Calculated properties

We ran r2SCAN+U on the (201) surface of AlTi3O8 (space group P-1) (on: anion) and found that its adsorption energy of H on an anion is -3.00 eV. We ran r2SCAN+U on the (0001) surface of trigonal HgMnTeO6 (space group P312) (on: anion) and found that its adsorption energy of H on an anion is -1.18 eV. When the (110) surface of CeTi2O6 (space group C2/m) (on: anion) is calculated with r2SCAN+U, the adsorption energy of H on an anion is -0.91 eV. We ran r²SCAN on the (0001) surface of rhombohedral Na2BiSbO6 (space group R3) and found that its adsorption energy of H on an anion is -0.20 eV. We ran r2SCAN+U on the (011) surface of orthorhombic Zn2Ni11O13 (space group Immm) and found that its adsorption energy of H on an anion is -0.49 eV. When the (100) surface of La12CuNi5O24 (space group P-1) (on: anion) is calculated with r2SCAN+U, the adsorption energy of H on an anion is -1.24 eV. We ran r2SCAN+U on the (010) surface of orthorhombic KCo2O4 (space group Pmmn) (on: anion) and found that its adsorption energy of H on an anion is -0.91 eV. We ran r2SCAN+U on the (01-1) surface of Zr2MoO6 (space group P-1) and found that its adsorption energy of H on an anion is -0.86 eV. When the (001) surface of triclinic Mg13Mn17O48 (space group P-1) (on: anion) is calculated with r2SCAN+U, the adsorption energy of H on an anion is -2.99 eV. When the (10-11) surface of trigonal CaRu2O6 (space group P-31m) is calculated with r²SCAN, the adsorption energy of H on an anion is -1.01 eV. When the (001) surface of triclinic CeBiHf10O24 (space group P1) (on: anion) is calculated with r²SCAN, the adsorption energy of H on an anion is -2.24 eV. When the (10-11) surface of rhombohedral Hf2TaV3O14 (space group R-3) (on: anion, u: V 0) is calculated with r2SCAN+U with 0 eV on V, the adsorption energy of H on an anion is -0.19 eV. When the (0001) surface of ilmenite-type CuVO3 (space group R-3) (on: anion) is calculated with r2SCAN+U, the adsorption energy of H on an anion is -0.39 eV. We ran r2SCAN+U+rVV10 on the (100) surface of monoclinic WMo2O8 (space group C2/m) and found that its adsorption energy of H on an anion is 0.05 eV. When the (001) surface of Y2HgMn4Te4O24 (space group P-1) (on: anion) is calculated with r2SCAN+U, the adsorption energy of H on an anion is -1.30 eV. We ran r2SCAN+U on the (001) surface of triclinic TiV9O25 (space group P-1) (on: anion) and found that its adsorption energy of H on an anion is -2.99 eV. When the (001) surface of tetragonal KBaMnUO6 (space group P4/nmm) (on: anion) is calculated with r²SCAN, the adsorption energy of H on an anion is -0.49 eV. When the (010) surface of orthorhombic InWO4 (space group Cmmm) (on: anion) is calculated with r2SCAN+U, the adsorption energy of H on an anion is -0.38 eV. We ran r2SCAN+U+rVV10 on the (001) surface of tetragonal Ca7AgW8O32 (space group P-4) (on: anion) and found that its adsorption energy of H on an anion is -1.86 eV. When the (01-15) surface of rhombohedral La2Th2UO10 (space group R-3m) (on: anion) is calculated with r²SCAN, the adsorption energy of H on an anion is -1.26 eV. When the (100) surface of monoclinic Y2MoO6 (space group P2/c) (on: anion) is calculated with r2SCAN+U, the adsorption energy of H on an anion is -1.31 eV. We ran r²SCAN on the (001) surface of monoclinic K2Sb4O11 (space group C2/m) (on: anion) and found that its adsorption energy of H on an anion is -1.50 eV. We ran r²SCAN on the (010) surface of Ba4IrO7 (space group Pc) and found that its adsorption energy of H on an anion is -1.38 eV. We ran r2SCAN+U on the (110) surface of monoclinic AlMoO5 (space group C2/c) (on: anion) and found that its adsorption energy of H on an anion is -3.01 eV. We ran r2SCAN+U on the (100) surface of RbK6Mo3O13 (space group P-1) and found that its adsorption energy of H on an anion is -2.78 eV. When the (010) surface of orthorhombic Co3O4(OH)2 (space group Pnma) (on: anion) is calculated with r2SCAN+U, the adsorption energy of H on an anion is -2.30 eV. We ran r2SCAN+U on the (0001) surface of ilmenite-type MgMnO3 (on: anion) and found that its adsorption energy of H on an anion is -0.74 eV. When the (010) surface of Lu6CoV5O24 (space group F222) (on: anion) is calculated with r2SCAN+U, the adsorption energy of H on an anion is -2.54 eV. We ran r²SCAN on the (010) surface of MnSc5Nb6O24 (space group P-1) (on: anion) and found that its adsorption energy of H on an anion is -0.99 eV. When the (01-1) surface of triclinic Ba2Sr3V3O13 (space group P-1) is calculated with r2SCAN+U, the adsorption energy of H on an anion is 0.37 eV. When the (100) surface of cubic TiTaVO7 (space group P213) (on: anion) is calculated with r²SCAN, the adsorption energy of H on an anion is -0.93 eV. When the (10-1) surface of monoclinic Sr2PrSbO6 (space group P21/c) is calculated with r²SCAN, the adsorption energy of H on an anion is -0.45 eV.